formula & system & functional & remark & change in oxygen K-edge X-ray absorption onset energy from that of the same atom without the defect [eV] & O K-edge XAS centroid shift vs. the same atom in the defect-free structure [eV] \\
\hline
amorphous ternary oxide containing indium and zinc in a mole ratio of 1 to 2 & O atom (neighbours Zn at 1.92 Å (which has 4 O), Zn at 1.97 Å (4 O), Zn at 1.99 Å (4 O), In at 2.22 Å (6 O); 3.55 Å from the defect) at an O vacancy (charge 0; the missing O was bonded to 4 Zn; nearest metals Zn at 1.6 Å, Zn at 1.7 Å, Zn at 1.8 Å, Zn at 2.4 Å and Zn at 3.4 Å) & r2SCAN with a full core hole & such values missed their lab check; a learned potential made the glass & 0.01 & 0.07 \\
amorphous In-Ga-Zn oxide (In:Ga:Zn = 1:1:2) & O atom (neighbours Zn at 1.88 Å (which has 3 O), In at 2.12 Å (5 O), In at 2.19 Å (5 O); 2.44 Å from the defect) at an O vacancy (charge +2; the missing O was bonded to 1 In and 3 Zn; nearest metals In at 2.1 Å, Zn at 2.3 Å, Zn at 2.5 Å, Zn at 2.8 Å and Ga at 3.4 Å) & LAK with a full core hole on r2SCAN geometries & such values missed their lab check; a learned potential made the glass & -1.00 & -0.02 \\
amorphous phase of In-Ga-Zn-O with 1:4:1 cation stoichiometry & O atom (of a hydroxyl; neighbours Zn at 1.90 Å (which has 4 O), Zn at 1.95 Å (4 O), Ga at 2.26 Å (5 O); H at 1.005 Å; 1.01 Å from the defect) at interstitial H (charge +1; as a hydroxyl; nearest metals Ga at 2.3 Å, Zn at 2.4 Å, Zn at 2.4 Å, Ga at 2.7 Å and Ga at 3.0 Å) & r2SCAN with a full core hole & such values missed their lab check; a learned potential made the glass & 1.30 & 0.75 \\
amorphous ternary oxide containing gallium and zinc in a mole ratio of 1 to 5 & O atom (neighbours Zn at 1.93 Å (which has 4 O), Zn at 1.95 Å (3 O), Ga at 1.96 Å (4 O), Zn at 1.97 Å (4 O); 2.86 Å from the defect) at an O vacancy (charge +2; the missing O was bonded to 4 Zn; nearest metals Zn at 2.4 Å, Zn at 2.5 Å, Zn at 2.5 Å, Zn at 2.7 Å and Zn at 3.6 Å) & r2SCAN with half a core hole & such values missed their lab check; a learned potential made the glass & -0.40 & -0.05 \\
amorphous ternary oxide containing gallium and zinc in a mole ratio of 5 to 1 & O atom (neighbours Ga at 1.89 Å (which has 4 O), Ga at 1.90 Å (4 O), Ga at 2.02 Å (5 O), Ga at 2.05 Å (5 O); 3.69 Å from the defect) at an O vacancy (charge +2; the missing O was bonded to 3 Ga; nearest metals Ga at 1.8 Å, Ga at 1.9 Å, Ga at 2.6 Å, Ga at 3.2 Å and Ga at 3.3 Å) & r2SCAN with a full core hole & such values missed their lab check; a learned potential made the glass; includes a lasting rearrangement of the glass & 0.66 & -0.11 \\
amorphous In-Ga oxide (In:Ga = 2:1) & O atom (of a hydroxyl; neighbours In at 2.22 Å (which has 5 O), Ga at 2.22 Å (6 O), In at 2.43 Å (6 O); H at 0.971 Å; 0.97 Å from the defect) at interstitial H (charge +1; as a hydroxyl; nearest metals In at 2.6 Å, Ga at 2.6 Å, In at 2.7 Å, In at 2.8 Å and In at 3.5 Å) & r2SCAN with a full core hole & such values missed their lab check; a learned potential made the glass & 1.75 & 0.65 \\
amorphous ternary oxide containing gallium and zinc in a mole ratio of 2 to 1 & O atom (neighbours Ga at 1.93 Å (which has 4 O), Ga at 2.01 Å (4 O), Zn at 2.10 Å (4 O), Zn at 2.12 Å (4 O); 2.54 Å from the defect) at an O vacancy (charge +2; the missing O was bonded to 2 Ga and 1 Zn; nearest metals Ga at 2.0 Å, Ga at 2.4 Å, Zn at 2.9 Å, Ga at 3.0 Å and Zn at 3.7 Å) & LAK with a full core hole on r2SCAN geometries & such values missed their lab check; a learned potential made the glass; includes a lasting rearrangement of the glass & 0.25 & -0.30 \\
amorphous InGaZnO$_{4}$ cooled from the melt at 270 K/ps & O atom (of a hydroxyl; neighbours Ga at 1.85 Å (which has 4 O), Ga at 1.99 Å (5 O); H at 0.982 Å; 0.98 Å from the defect) at interstitial H (charge +1; as a hydroxyl; nearest metals Ga at 2.3 Å, Zn at 2.5 Å, Zn at 2.6 Å, Ga at 2.6 Å and Zn at 2.8 Å) & LAK with a full core hole on r2SCAN geometries & such values missed their lab check; a learned potential made the glass; includes a lasting rearrangement of the glass & 2.03 & 0.86 \\